Computed values

According to PBE0-D3(BJ)//ωB97X-D3(BJ), gaseous Hf(OMe)4 (name: tetramethoxohafnium) (remark: not checked against measurements; the ion is at best metastable) has an adiabatic electron affinity of -0.71 eV and an anion vertical detachment energy of 1.12 eV.
According to B2GP-PLYP-D3(BJ)//ωB97X-D3(BJ), gaseous Ru(NH2)2 (name: diamidoruthenium) (remark: not checked against measurements; a ground state's spin is unsure; a structure keeps a stray imaginary mode) has an adiabatic electron affinity of 1.17 eV.
According to r2SCAN-D4//ωB97X-D3(BJ), gaseous AlMe3(PH3) (name: trimethyl(phosphine)aluminium) (remark: not checked against measurements; the ion is at best metastable; a dipole-bound anion wouldn't show in this basis) has an adiabatic electron affinity of 0.04 eV.
According to B2GP-PLYP-D3(BJ)//ωB97X-D3(BJ), gaseous TaMeCl3 (name: trichloro(methyl)tantalum) (remark: not checked against measurements; a ground state's spin is unsure) has an adiabatic electron affinity of 1.32 eV and an anion vertical detachment energy of 1.73 eV.
According to B2GP-PLYP-D3(BJ)//ωB97X-D3(BJ), gaseous CS (name: carbon monosulfide) (remark: not checked against measurements) has an adiabatic electron affinity of 0.06 eV and an anion vertical detachment energy of 0.19 eV.
According to ωB97M-V//ωB97X-D3(BJ), gaseous PHF2 (name: difluorophosphine) (remark: not checked against measurements; the ion is at best metastable) has an adiabatic electron affinity of -0.01 eV and an anion vertical detachment energy of 2.52 eV.
At the CCSD(T)//ωB97X-D3(BJ) level, gaseous Fe(CO)3 (name: tricarbonyliron) (remark: not checked against measurements; spin-contaminated; a ground state's spin is unsure) shows an adiabatic electron affinity of 1.75 eV.
According to ωB97M-V//ωB97X-D3(BJ), gaseous SbCl(NMe2) (name: chloro(dimethylamido)antimony) (remark: not checked against measurements) has an adiabatic electron affinity of 1.57 eV.
At the ωB97M-V//ωB97X-D3(BJ) level, gaseous CrO2(OiPr) (name: isopropoxodioxochromium) (remark: not checked against measurements) shows an adiabatic electron affinity of 2.71 eV.
At the ωB97M-V//ωB97X-D3(BJ) level, gaseous CH2CHCF2CF2 (remark: not checked against measurements) shows an adiabatic electron affinity (the anion is in loosely held pieces) of 1.82 eV.
According to ωB97M-V//ωB97X-D3(BJ), gaseous ZrF4(NHMe2) (name: (dimethylamine)tetrafluorozirconium) (remark: not checked against measurements; the ion is at best metastable; a dipole-bound anion wouldn't show in this basis) has an adiabatic electron affinity of -0.13 eV.
At the CCSD(T)//ωB97X-D3(BJ) level, gaseous GaMe(PH3) (name: methyl(phosphine)gallium) (remark: not checked against measurements; a structure keeps a stray imaginary mode; more diffuse functions might bind the anion more; the ion is at best metastable) shows an adiabatic electron affinity of -0.05 eV and an anion vertical detachment energy of 0.13 eV.
At the ωB97M-V//ωB97X-D3(BJ) level, gaseous Cr (name: chromium atom) (remark: not checked against measurements) shows an adiabatic electron affinity of 0.56 eV.
At the ωB97M-V//ωB97X-D3(BJ) level, gaseous GeH3(OtBu) (name: (tert-butoxy)germane) (remark: not checked against measurements; the ion is at best metastable) shows an adiabatic electron affinity of -0.66 eV and an anion vertical detachment energy of 1.20 eV.
At the B2GP-PLYP-D3(BJ)//ωB97X-D3(BJ) level, gaseous SiH3(SH) (name: (sulfanyl)silane) (remark: not checked against measurements; the ion is at best metastable) shows an adiabatic electron affinity of -0.59 eV and an anion vertical detachment energy of 1.09 eV.
At the B2GP-PLYP-D3(BJ)//ωB97X-D3(BJ) level, gaseous RuCp (name: (cyclopentadienyl)ruthenium) (remark: not checked against measurements; a ground state's spin is unsure) shows an adiabatic electron affinity of 0.39 eV and an anion vertical detachment energy of 0.88 eV.
According to ωB97M-V//ωB97X-D3(BJ), gaseous HSCH2CH2SH (name: 1,2-ethanedithiol) (remark: not checked against measurements; the ion is at best metastable) has an adiabatic electron affinity (the anion is in loosely held pieces) of -0.29 eV and an anion vertical detachment energy (the anion is in loosely held pieces) of 2.94 eV.
At the ωB97M-V//ωB97X-D3(BJ) level, gaseous SeF2 (name: selenium difluoride) shows an adiabatic electron affinity of 2.09 eV.
At the CCSD(T)//ωB97X-D3(BJ) level, gaseous SeMe(vinyl) (name: methyl(vinyl)selenium) (remark: not checked against measurements; the ion is at best metastable) shows an adiabatic electron affinity (the anion is in loosely held pieces) of -0.39 eV and an anion vertical detachment energy (the anion is in loosely held pieces) of 2.22 eV.
At the PBE0-D3(BJ)//ωB97X-D3(BJ) level, gaseous Ir(MeCp)(C2H4)2 (name: bis(ethylene)(methylcyclopentadienyl)iridium) (remark: not checked against measurements; the ion is at best metastable) shows an adiabatic electron affinity of -0.58 eV and an anion vertical detachment energy of 0.35 eV.
At the PBE0-D3(BJ)//ωB97X-D3(BJ) level, gaseous BMe(NH2) (name: amido(methyl)boron) (remark: not checked against measurements; more diffuse functions might bind the anion more) shows an adiabatic electron affinity of -0.14 eV and an anion vertical detachment energy of 0.06 eV.
At the ωB97M-V//ωB97X-D3(BJ) level, gaseous AlH2(NEt2) (name: (diethylamido)dihydridoaluminium) (remark: not checked against measurements; the ion is at best metastable) shows an adiabatic electron affinity of -0.13 eV and an anion vertical detachment energy of 0.51 eV.
According to PBE0-D3(BJ)//ωB97X-D3(BJ), gaseous Hf(MeCp)2(OMe) (name: methoxobis(methylcyclopentadienyl)hafnium) (remark: not checked against measurements; more diffuse functions might bind the anion more) has an adiabatic electron affinity of 0.05 eV and an anion vertical detachment energy of 0.17 eV.
At the ωB97M-V//ωB97X-D3(BJ) level, gaseous ZnMe(NC4H8) (name: methyl(pyrrolidino)zinc) (remark: not checked against measurements; the ion is at best metastable) shows an adiabatic electron affinity of -0.30 eV and an anion vertical detachment energy of 0.59 eV.